WCrB2 in I41md by DFT (PBEsol) → lattice constant a 3.016 Å, lattice constant c 16.29 Å, density 11.54 g/cm³, mean distance to the nearest neighbour 2.025 Å, shortest distance between two atoms 1.816 Å
HfTi4Mo3Si8 in Pmm2, Ge atom occupying a Si lattice site (Ge_Si) (site 2 of 4), 1-in-16 replacement by DFT (PBEsol) → lattice constant a 3.105 Å, lattice constant b 8.018 Å, lattice constant c 9.526 Å, mean distance from the doped site to its 12 nearest neighbours 2.816 Å, change in volume per atom 0.458 %